DFT results

tetragonal lutetium nickel borocarbide (LuNi2B2C) in I4/mmm, #139, (100) facet, 3.4 Å slab by GGA-PBE => workfunction 4.42 eV
perovskite potassium trifluoronickelate, neutral nickel-site vacancy, supercell size: 40 atoms by PBEsol+U => total magnetization of the cell 0.000 μB, maximum spin magnetic moment on a single atom 1.753 μB
orthorhombic TiMo in Cmmm, #65 by GGA-PBEsol => density of electronic states g(E) within roughly 0.2 eV on either side of the Fermi level 1.209 states/eV per atom, average Fermi velocity 4.423 10⁵ m/s
trigonal ordered Ga0.5Al0.5P in P3m1, #156, (11-20) facet, 9.7 Å slab by GGA-PBE => surface formation energy 0.73 J/m²
monoclinic NiCu2 in C2/m, #12 by EAM (force field) => mean atomic volume 11.6 A^3/atom
CoNiSi4 in R-3m, (10-10) surface, 5.4 Å film by GGA-PBEsol => calculated bandgap energy 0.00 eV
FeB-type hafnium monosilicide, (001) facet, 15.6 Å slab by GGA-PBEsol => surface formation energy 2.60 J/m²
orthorhombic YSc3In2N6 in Pmm2, #25, neutral nitrogen-site vacancy (site 5 of 6), 24-atom host supercell, chemical potentials taken from the elemental phases by GGA-PBE => defect formation energy 2.14 eV
Y3Sc2InN6, (010) film, about 7 Å thick ({110} on the underlying tetragonal axes) by GGA-PBE => conduction band minimum below the vacuum level 2.51 eV
PdNb2Se3S3, 2D slab by GGA-PBEsol (remark: doubtful) => workfunction 5.32 eV
Ge2Si3C5 in R3m, neutral Si vacancy (site 1 of 3), 40-atom cell, from the pure elements by GGA-PBE (remark: doubtful: it includes the strain energy of another functional's geometry) => defect formation energy 5.67 eV
rhombohedral lanthanum gallium oxide in R-3c, #167, (11-20) facet, 11.1 Å slab by GGA-PBEsol => surface formation energy 1.09 J/m²